{"compound": "ReP2O7", "space_group": "P21", "method": "r2SCAN shifted to the HSE06 gap", "static refractive index n(0)": 1.73, "ε_∞": 3.00, "n at 589 nm": 1.76, "Δn (long-wavelength limit)": 0.046, "refractive-index anisotropy at 589 nm": 0.053, "Abbe no.": 30}
{"compound": "LiMoBr6", "space_group": "C2/m", "method": "r2SCAN+U+rVV10 shifted to the HSE06 gap", "static refractive index n(0)": 2.84, "ε_∞": 8.07, "n at 589 nm": 2.22, "Δn (long-wavelength limit)": 0.533, "refractive-index anisotropy at 589 nm": 1.204, "energy at which direct absorption first reaches 1 per micrometre [eV]": 1.19}
{"compound": "Sr3PuO6", "space_group": "R-3", "method": "r2SCAN shifted to the HSE06 gap", "static refractive index n(0)": 1.90, "ε_∞": 3.61, "n at 589 nm": 1.95, "Δn (long-wavelength limit)": 0.036, "refractive-index anisotropy at 589 nm": 0.044, "Abbe no.": 23}
{"compound": "SrSnOTe", "space_group": "Pnma", "method": "r2SCAN+rVV10 shifted to the HSE06 gap", "static refractive index n(0)": 3.02, "ε_∞": 9.10, "n at 589 nm": 3.91, "Δn (long-wavelength limit)": 0.773, "refractive-index anisotropy at 589 nm": 1.928, "energy at which direct absorption first reaches 1 per micrometre [eV]": 1.90}
{"compound": "Na2PuSe2S", "space_group": "C2/m", "method": "r2SCAN shifted to the HSE06 gap", "static refractive index n(0)": 2.54, "ε_∞": 6.47, "n at 589 nm": 2.67, "Δn (long-wavelength limit)": 0.369, "refractive-index anisotropy at 589 nm": 0.177, "energy at which direct absorption first reaches 1 per micrometre [eV]": 1.50}
{"compound": "K4CeBi3S8", "space_group": "R-3m", "method": "r2SCAN+rVV10 shifted to the HSE06 gap", "static refractive index n(0)": 2.33, "ε_∞": 5.42, "n at 589 nm": 2.43, "Δn (long-wavelength limit)": 0.170, "refractive-index anisotropy at 589 nm": 0.210, "energy at which direct absorption first reaches 1 per micrometre [eV]": 2.58}
{"compound": "Zn3Sn2O7", "space_group": "Cmc21", "method": "r2SCAN shifted to the HSE06 gap", "static refractive index n(0)": 2.00, "ε_∞": 3.99, "n at 589 nm": 2.05, "Δn (long-wavelength limit)": 0.014, "refractive-index anisotropy at 589 nm": 0.016, "Abbe no.": 24}
{"compound": "C16H22ORu", "space_group": "P-1", "method": "r2SCAN+rVV10 shifted to the HSE06 gap", "static refractive index n(0)": 1.83, "ε_∞": 3.35, "n at 589 nm": 1.87, "Δn (long-wavelength limit)": 0.101, "refractive-index anisotropy at 589 nm": 0.118, "Abbe no.": 29}
{"compound": "KBeGaCl4", "space_group": "P21/m", "method": "r2SCAN+rVV10 shifted to the HSE06 gap", "static refractive index n(0)": 1.80, "ε_∞": 3.24, "n at 589 nm": 1.84, "Δn (long-wavelength limit)": 0.022, "refractive-index anisotropy at 589 nm": 0.025, "Abbe no.": 29}
{"compound": "A-site-ordered perovskite HoCu3Fe4O12", "space_group": "Im-3", "method": "r2SCAN+U shifted to the HSE06 gap", "remark": "4f levels left out", "static refractive index n(0)": 2.84, "ε_∞": 8.07, "n at 589 nm": 4.12, "energy at which direct absorption first reaches 1 per micrometre [eV]": 2.05, "calculated onset energy in excess of the band gap E_g [eV]": 0.00, "energy at which direct absorption first reaches 10 per micrometre [eV]": 2.18}
{"compound": "C17H17NO5", "space_group": "P-1", "method": "r2SCAN+rVV10 shifted to the HSE06 gap", "static refractive index n(0)": 1.73, "ε_∞": 3.00, "n at 589 nm": 1.78, "Δn (long-wavelength limit)": 0.245, "refractive-index anisotropy at 589 nm": 0.284, "Abbe no.": 21}
{"compound": "Rb2CdZn2Se4", "space_group": "C2/m", "method": "r2SCAN+rVV10 shifted to the HSE06 gap", "static refractive index n(0)": 2.31, "ε_∞": 5.33, "n at 589 nm": 2.45, "Δn (long-wavelength limit)": 0.082, "refractive-index anisotropy at 589 nm": 0.108, "energy at which direct absorption first reaches 1 per micrometre [eV]": 2.91}
{"compound": "K4RuO5", "space_group": "C2", "method": "r2SCAN shifted to the HSE06 gap", "static refractive index n(0)": 1.88, "ε_∞": 3.53, "n at 589 nm": 1.98, "Δn (long-wavelength limit)": 0.190, "refractive-index anisotropy at 589 nm": 0.287, "energy at which direct absorption first reaches 1 per micrometre [eV]": 2.69}
{"compound": "Sr2P6O17", "space_group": "P21", "method": "r2SCAN shifted to the HSE06 gap", "static refractive index n(0)": 1.59, "ε_∞": 2.52, "n at 589 nm": 1.60, "Δn (long-wavelength limit)": 0.014, "refractive-index anisotropy at 589 nm": 0.014, "Abbe no.": 83}
{"compound": "K2NpPuN4", "space_group": "P2/m", "method": "r2SCAN shifted to the HSE06 gap", "static refractive index n(0)": 2.83, "ε_∞": 8.01, "n at 589 nm": 3.10, "Δn (long-wavelength limit)": 1.062, "refractive-index anisotropy at 589 nm": 1.149, "energy at which direct absorption first reaches 1 per micrometre [eV]": 1.40}
{"compound": "C12H19NO3", "space_group": "P1", "method": "r2SCAN+rVV10 shifted to the HSE06 gap", "static refractive index n(0)": 1.63, "ε_∞": 2.67, "n at 589 nm": 1.66, "Δn (long-wavelength limit)": 0.082, "refractive-index anisotropy at 589 nm": 0.094, "Abbe no.": 37}